With RPBE, we obtain for near-interface V_O, SiO$_2$ on the polar faces of GaN (5.5 Å into the amorphous SiO2 from interface 2, the N face, (000-1), of GaN against SiO2, total charge 0, reaction: Si-Si + H2 → Si-H + H-Si) (remark: one path at one site in one model; may include a change elsewhere in the stack; not checked against measurements) an initial-state energy, E$_{IS}$, with the lone neutral site and H$_2$ in the gas phase as the energy zero of 0.16 eV, an apparent activation energy relative to the separated neutral site and gas-phase H$_2$ of 1.89 eV and an energy of the final state with respect to the neutral site plus free H$_2$ of -1.14 eV.
With RPBE, we obtain for an oxygen vacancy close to the interface between SiO$_2$ and the polar faces of 4H-SiC (model 3) (5.6 Å into the amorphous SiO2 from interface 1, the Si face, (0001), of 4H-SiC against SiO2, total charge 0, reaction: Si-Si + H2 → Si-H + H-Si) (remark: one path at one site in one model; may include a change elsewhere in the stack; not checked against measurements) an initial-state energy, E$_{IS}$, with the lone neutral site and H$_2$ in the gas phase as the energy zero of 0.16 eV, an apparent activation energy relative to the separated neutral site and gas-phase H$_2$ of 2.34 eV and an energy of the final state with respect to the neutral site plus free H$_2$ of -0.71 eV.